crystal, symmetry, case, functional, volume [Å³ per atom]
Sn6SiC, P3m1, "biaxial ε∥ = -0.75%, (0001) plane", DFT-PBEsol, 28
Rh4CuAl5, P-6m2, -, r2SCAN+SOC, 14
Heusler MnCo2Ge, -, -, DFT (r2SCAN), 11
CsRb3C4N4, Fmm2, -, hybrid DFT (HSE06), 28
BaScSiF, P4/nmm, -0.75% biaxial strain in the (100) plane, DFT-PBEsol, 24
InCuSn, F-43m, -, hybrid DFT (HSE06), 22
Ge3PbC4, Pm, -, DFT-PBEsol, 15
PbBi2SnO6, R3, -, r2SCAN+rVV10, 15
SrCa2P2, P-3m1, -, DFT-PBEsol, 28
Au2AgGa2, P-3m1, -, DFT-PBEsol, 18
InAl3P2Sb2, Cm, -, DFT (LDA), 25
PdIn, Pm-3m, +2.25% uniaxial strain along [111], DFT (r2SCAN), 18